{"compound": "Ge(100)-(2×1):H,OH (one of each per dimer, OH at the same end of every dimer in a row)", "system": "band of the umbrella of CH3 bonded to N (6 modes per cell) at the reacting site after the step O-H* + Hf(NMe2)4 → O-Hf(NMe2)3* + HNMe2, cell area 1.3 nm²", "method": "rev-vdW-DF2", "remark": "the product may have lower forms", "intensity-weighted centroid of the harmonic frequencies [cm^-1]": 1404}
{"compound": "biaxially strained (−3.0%) clean Si(001)-(2×1)", "system": "reaction GeH4(g) → GeH3* + H* (dissociative adsorption) at the two atoms of one dimer (bare Si and bare Si), 2.22 nm² surface cell", "method": "transition-state theory on HSE06-D3(BJ)//r2SCAN+rVV10", "remark": "r2SCAN+rVV10 missed its lab check on barriers", "lg(r/s⁻¹) per free surface site, gas → TS, 1 Torr, 400 °C": 3.6, "lg(r/s⁻¹) per free surface site, gas → TS, 1 Torr, 600 °C": 3.5, "lg(r/s⁻¹) per free surface site, gas → TS, 1 Torr, 800 °C": 3.5, "lg(r/s⁻¹) per free surface site, gas → TS, 1 Torr, 1000 °C": 3.5, "log10 of the rate constant in s⁻¹ from the adsorbed state at 400 °C": 9.2, "log10 of the rate constant in s⁻¹ from the adsorbed state at 600 °C": 9.8}
{"compound": "β-gallia", "space_group": "No. 12", "system": "Tc on the Ga site, at the Ga site with 4 O neighbors (average distance 1.84 Å), spin moment 1 μB in the +3 charge state and 2 μB in the +2 charge state, with the +2 charge state in a metastable structure", "method": "r2SCAN", "remark": "such values missed their lab check", "emission FWHM at 0 K for electron capture in charge state +3 [eV]": 0.54}
{"compound": "SiO2 in non-crystalline form", "system": "one NH3 molecule, most favorable site in one cell, center to nearest glass atom 2.48 Å before insertion, shortest contact after insertion 2.02 Å for N–Si", "method": "r2SCAN on r2SCAN+rVV10 geometries", "remark": "not checked against measurements; a learned potential made the glass", "gas insertion energy E_ins (w.r.t. the free gas, negative for binding) [eV]": -0.63}
{"compound": "gaseous OsI", "system": "name: osmium monoiodide", "method": "B2GP-PLYP-D3(BJ)//ωB97X-D3(BJ)", "remark": "not checked against measurements; includes a large, rough spin-orbit shift; not a one-electron transition, so may not be a spectrum's first strong band", "vertical ionization potential [eV]": 8.13}
{"compound": "clean InP(110)", "system": "reaction H2O(g) → OH* + H* (dissociative adsorption; OH goes to the In atom and H to the P atom) at two top atoms that surface each other across a trough (bare In and bare P), 1.47 nm² cell", "method": "r2SCAN+rVV10", "remark": "this method missed its lab check on barriers", "activation energy from the adsorbed state [eV]": 0.88, "saddle-point energy relative to the reactant asymptote [eV]": -0.10, "ΔE‡_rev [eV]": 0.16}
{"compound": "the reaction SiCl3N(CH3)2* → N(CH3)2* + SiCl3* on Si-terminated tetragonal WSi2(112)", "method": "rev-vdW-DF2", "remark": "this method missed its lab check; only an estimate, as no saddle converged", "energy barrier for the surface reaction from the adsorbed initial state [eV]": 1.24, "TS energy vs. gas-phase reactant [eV]": 0.27}
{"compound": "the gas-phase oxidative addition Fe(CO)4 + H2 → FeH2(CO)4", "method": "transition-state theory with Eckart tunneling on PBE0-D3(BJ)//ωB97X-D3(BJ)", "remark": "the same calculation in ωB97M-V missed its lab check on rates; in ωB97M-V at 300 °C it's limited by collisions, so only an upper bound; needs a change of spin, so may be far slower; overstated, as the saddle lies below the reactants; may be far slower at low pressure", "log10 of the high-pressure-limit rate constant (cm³ molecule⁻¹ s⁻¹) for the singlet pathway at 100 °C": -8.8, "log10 of the high-pressure-limit rate constant (cm³ molecule⁻¹ s⁻¹) for the singlet pathway at 200 °C": -8.8, "log10 of the high-pressure-limit rate constant (cm³ molecule⁻¹ s⁻¹) for the singlet pathway at 300 °C": -9.1, "log10 of the high-pressure-limit rate constant (cm³ molecule⁻¹ s⁻¹) for the singlet pathway at 400 °C": -9.6}
{"compound": "splitting of Ti(C2H5)Cl3* into TiCl3* and C2H5* on Al-terminated γ-TiAl(110)", "method": "rev-vdW-DF2", "remark": "this method missed its lab check", "energy barrier for the surface reaction from the adsorbed initial state [eV]": 0.67}
{"compound": "amorphous multicomponent oxide with In, Ga and Zn cations in a mole ratio of 10:1:1", "system": "O atom (bonded to 4 In at 2.16 to 2.27 Å), pristine, quenched model 3", "method": "r2SCAN with semicore states", "remark": "such values missed their lab check; a learned potential made the glass", "¹⁷O C_Q [MHz]": -2.14}
{"compound": "Al3Sc", "space_group": "Pm-3m, no. 221", "system": "O in an interstitial position (O_i)", "method": "r2SCAN", "remark": "not checked against measurements", "relative formation energy of O (most stable site = 0) under extreme Al-rich conditions, at which a native defect forms at no energy cost [eV]": 0.21, "relative formation energy of O (most stable site = 0) under extreme Sc-rich conditions, at which a native defect forms at no energy cost [eV]": 0.00, "ΔEf relative to the most stable O site (midpoint chemical potentials) [eV]": 0.00}
{"compound": "the second intermediate in the aqueous cleavage of the Si-O bond of Si(OH)2-O in the ring Si(OH)2O(SiH2O)4 (a cluster model of SiO2) by water (helped by H3PO4)", "system": "3 further explicit waters, etchant at 1 mol/L, associative path; at this point: adduct", "method": "B3LYP-D4/C-PCM", "Si–O(leaving group) distance [angstrom]": 1.871}